Calculated properties

Compound  System  Functional  Remark  Binding energy at the deepest site in the host (free gas as zero, negative if bound, median across 5 cells) [eV]
amorphous-phase Al$_{3}$O$_{3}$N  one Kr atom  PBE0-D3(BJ) on r2SCAN+rVV10 geometries  not checked against measurements; a learned potential made the glass  2.03
amorphous-phase SnO$_{2}$  one N2 molecule  r2SCAN on r2SCAN+rVV10 geometries  not checked against measurements; a learned potential made the glass; for the intact gas, which may also react with the glass  1.88
hydrogenated amorphous Si network (H$_{12}$Si$_{108}$) in which 10% of the atoms are H  one Xe atom  rev-vdW-DF2 on r2SCAN+rVV10 geometries  not checked against measurements; a learned potential made the glass  0.37
amorphous hydrogenated silicon-rich nitride (SiN:H) with 13 atomic percent hydrogen (simulation cell Si$_{52}$N$_{56}$H$_{16}$)  one He atom  rev-vdW-DF2 on r2SCAN+rVV10 geometries  not checked against measurements; the glass is a bond-switching model  -0.03